DFT results

Calculations on Zn diffusion along the Cu(111)/β-Si3N4(0001) coincidence interface (surface cell ratio 9:1, misorientation 0°, ε1 = -0.3% and ε2 = -0.3% in Si3N4) with r²SCAN (remark: this method missed its lab check; an idealized interface) yield an energy of the segregated solute minus that at its most stable site in bulk Cu of -0.11 eV.

Calculations on diffusion of Cl along the Σ11 (113)[1-10] symmetric tilt GB in fcc Cu with GGA-PBEsol (remark: the same calculation in r2SCAN missed its lab check) yield an energy of the segregated solute minus that at its most stable site in bulk Cu of -0.46 eV.